{"formula": "(30-2) monoclinic Ca3La2Te2O12 surface", "sg": "P2_1/c, no. 14", "xc": "r²SCAN", "surface energy [J/m2]": 1.1}
{"formula": "LiGdHg7Zn7Se8S8", "sg": "Cm", "case": "(101) surface", "xc": "r2SCAN+rVV10", "surface energy [J/m2]": 0.5}